Calculated properties

We ran LDA on wurtzite Al0.67Sc0.33N with Si on 8.33% of the cation sites and C on 8.33% of the anion sites (stress-free, one quasi-random Al28Sc16Si4C4N44 cell) (remark: the same calculation in r2SCAN+rVV10 missed its lab check) and found that its optical permittivity perpendicular to c is 5.68 and its optical permittivity along c is 6.07.
When wz-GaN with a cation-site B concentration of 4.17% ((0001) film at -3% biaxial strain, one quasi-random Ga46B2N48 cell) is calculated with PBEsol (remark: the same calculation in r2SCAN+rVV10 missed its lab check), the optical permittivity perpendicular to c is 5.60 and the optical permittivity along c is 6.07.